First-principles data

Task: estimate the ωB97M-V/SMD//B3LYP-D4 with no outer waters result for the monoanion [WO2(C2H2O3)(OH)]⁻ in water solution (distorted square pyramidal, singlet, ligand bound by 1 alcohol O and 1 carboxyl O; ligand, in any protonation state: glycolate).
Answer: partial charge on W from IAO population analysis 2.08 e, intrinsic atomic orbital charge on the glycolate ligand -1.12 e, q_IAO(OH ligand) -0.43 e, average partial charge on an oxo oxygen atom from intrinsic atomic orbital analysis -0.76 e and partial charge on the most positive H atom from intrinsic atomic orbital analysis 0.410 e